{"formula": "alpha-quartz SiO2", "case": "complex of substitutional S on the O site and a F interstitial defect, charge 0, spin 1/2, about C1 symmetry, nucleus: S with 1 Si at 2.09 Å, part of the defect and with the most spin", "xc": "HSE06", "remark": "the isotropic part lacks core polarization", "³³S hfcc a_iso [MHz]": 15.7, "³³S anisotropic hf interaction constant b (A_parallel = a_iso + 2b) [MHz]": 83.3}
{"formula": "m-HfO2", "case": "complex of substitutional S on the O site and substitutional S on the O site, charge -1, spin 1/2, on the O site with 3 Hf at a mean 2.08 Å and the O site with 3 Hf at a mean 2.08 Å, about C1 symmetry, nucleus: S with 4 Hf at 2.43 to 2.89 Å and 4 O at 2.65 to 2.74 Å, part of the defect, 2.45 Å from the atom with the most spin", "xc": "HSE06", "remark": "the isotropic part lacks core polarization", "³³S hfcc a_iso [MHz]": -1.45, "³³S anisotropic hf interaction constant b (A_parallel = a_iso + 2b) [MHz]": 0.22}
{"formula": "wurtzite ZnO", "sg": "P63mc", "case": "S on O's site next to S on O's site, charge +1, spin 1/2, about Cs symmetry, nucleus: S with 4 Zn at 2.27 to 2.34 Å, part of the defect and with the most spin, mean of 2 alike", "xc": "PBEsol on HSE06 geometries", "remark": "this charge is never the stable one; the isotropic part lacks core polarization", "³³S hfcc a_iso [MHz]": 22.0, "³³S anisotropic hf interaction constant b (A_parallel = a_iso + 2b) [MHz]": 25.9}
{"formula": "wurtzite GaN", "case": "complex of substitutional Li on the Ga site and substitutional S on the N site, charge 0, spin 1/2, about Cs symmetry, nucleus: S with 3 Ga at 2.23 to 2.25 Å and 1 Li at 2.25 Å, part of the defect, 3.19 Å from the atom with the most spin", "xc": "PBEsol on HSE06 geometries", "remark": "the isotropic part lacks core polarization", "³³S hfcc a_iso [MHz]": 3.56, "³³S anisotropic hf interaction constant b (A_parallel = a_iso + 2b) [MHz]": 3.49}
{"formula": "zinc blende InP", "case": "complex of substitutional S on the P site and a missing In atom, charge 0, spin 1, about Cs symmetry, nucleus: S with 3 In at 2.54 to 2.55 Å, part of the defect, 4.33 Å from the atom with the most spin", "xc": "PBEsol on HSE06 geometries", "remark": "the ground state is unsure; the isotropic part lacks core polarization", "³³S hfcc a_iso [MHz]": 0.36, "³³S anisotropic hf interaction constant b (A_parallel = a_iso + 2b) [MHz]": 0.45}
{"formula": "α-quartz GeO2", "sg": "P3121, no. 152", "case": "substitutional S on the O site, charge +1, spin 1/2, about C1 symmetry, nucleus: S with 2 Ge at 2.26 to 2.28 Å, part of the defect and with the most spin", "xc": "HSE06", "remark": "a lower, rearranged state exists; the isotropic part lacks core polarization", "³³S hfcc a_iso [MHz]": 20.6, "³³S anisotropic hf interaction constant b (A_parallel = a_iso + 2b) [MHz]": 82.8}